DFT results

At the the study of a defect (r²SCAN+rVV10, against HSE06's band edges) level, a H interstitial (H_i) in Ag3Hg2Al3Te8 [P-4, tetragonal] shows a ΔHf of the defect at EF = E_VBM + Eg/2 in its most favorable growth limit of 1.68 eV.